First-principles data

At the r²SCAN+rVV10 level, adsorbed SF₄ on alpha-quartz SiO₂(0001), 9.7 geminal SiOH/nm² (molecular adsorbate, areal density 0.70 nm⁻²) shows a minimum nonbonded S(ads)···O(surf) distance of 2.98 Å and a largest S-F bond length change upon adsorption of 0.038 Å.